orthorhombic Sb2Te3 [Pnma, no. 62], two-dimensional (2D) nanosheet, 1 layer | PBE+D3(BJ) | cleavage energy: 0.45 J/m2
monoclinic Zn2SeTe [P2, no. 3], Br_Te defect (site 1 of 2), 1 in 6 | PET-MAD-S 1.6 (machine-learned potential) | substitutional energy: -0.36 eV
tetragonal Zr4TaC5(110) slab [I4/mmm, no. 139], 4.6 Å film | rev-vdW-DF2 | work function φ: 3.38 eV
TaW2MoSi8 [P2/m], neutral B interstitial, 24-atom cell | DFT (PBEsol) | density of states within about 0.4 eV of the Fermi energy: 0.187 states/eV per atom
TiSnGe4O12 [C2] | SevenNet-l3i5 (machine-learned potential) | ΔE_f: -1.83 eV/atom
NbVO5 [Cm], (010) surface, 5.6 Å film | SevenNet-l3i5 (machine-learned potential) | surface energy: 0.39 J/m2
α-Al2O3(0001) slab, 8.7 Å film | DFT (r2SCAN) | EA: 1.33 eV [observed: Al2O3 (phase not stated): electron affinity 1.35 eV]
hexagonal La2O2S [P-3m1], neutral La vacancy, 30-atom cell, from the pure elements | DFT (PBEsol) | E_form: 12.41 eV